Computed values

r2SCAN meta-GGA predicts that Ca2Cu4InSn3 (space group P-4m2) has an ε2^inter(3 eV) of 11 and an ε2^inter(5 eV) of 5.7.
r2SCAN meta-GGA predicts that Y3ScZn2 (space group Pmc21) has an ε2^inter(3 eV) of 12 and an ε2^inter(5 eV) of 5.3.
r2SCAN meta-GGA gives Pd2PtCu3 (space group Cmmm) an ε2^inter(0.5 eV) of 38, an ε2^inter(0.75 eV) of 35, an ε2^inter(1 eV) of 33, an ε2^inter(1.25 eV) of 26, an ε2^inter(1.5 eV) of 22 and an ε2^inter(2 eV) of 15.
r2SCAN meta-GGA predicts that Ca2Ag3Ge (space group Fmmm) has an ε2^inter(0.5 eV) of 54, an ε2^inter(0.75 eV) of 40, an ε2^inter(1 eV) of 36, an ε2^inter(1.25 eV) of 33, an ε2^inter(1.5 eV) of 20 and an ε2^inter(2 eV) of 11.